A neutral Ge-on-Pb antisite (next to 1 Ge and 3 Si) in Pb3Ge2Si (space group P3m1) (24-atom cell) was studied in DFT (PBE), where its mean outward shift of the defect site's first shell of neighbours equals -0.189 Å and its largest shift of a host atom equals 0.222 Å.
In the lab, Ti (P63/mmc) shows a mean surface energy of 1.7 J/m². The (110) surface of Ti (space group Fm-3m) (18.6 Å film) was studied in WC, where its surface energy equals 2.23 J/m2.
Co3RuSi8 (space group Pm-3m) was studied in DFT (PBEsol), where its volume equals 13.1 Å³/atom.
Within r2SCANh, SiGeO4 (space group C2221) (remark: doubtful: it includes the strain energy of another functional's geometry) is found to have an energy of mixing from GeO2 and SiO2 in the P41212 structure of 11.39 meV/atom.
Within r2SCAN meta-GGA, a nanosheet of Ba3SrF4I4 (remark: doubtful) is found to have an ionization energy of 7.14 eV.
Within PET-MAD-S 1.6 (machine-learned potential), the (110) surface of zinc-blende AlAs (space group F-43m) (10.1 Å film) is found to have a surface energy of 0.84 J/m2.
Within DFT-LDA, a sheet of NbSSe (space group P-3m1) (1 layer) is found to have a density of states within about 0.2 eV of the Fermi level of 0.910 states/eV per atom.
Within CHGNet 0.3.0 (machine-learned potential), KFe2As2 (space group I4/mmm) is found to have a volume of 20.3 Å³/atom.